GGA-PBE gives Sc2SiGeO7 (Cm) a mean interatomic distance between silicon and its 4 nearest neighbouring atoms of 1.649 Å and a mean interatomic distance between germanium and its 4 nearest neighbouring atoms of 1.764 Å. r²SCAN predicts that SnSi2N4 (Pm) has a mean interatomic distance between silicon and its 4 nearest neighbouring atoms of 1.775 Å. r²SCAN predicts that Si3GeN4O2 (P1) has a mean interatomic distance between silicon and its 4 nearest neighbouring atoms of 1.701 Å. r²SCAN predicts that Si5Ge11 (Pm) has a mean interatomic distance between silicon and its 4 nearest neighbouring atoms of 2.394 Å.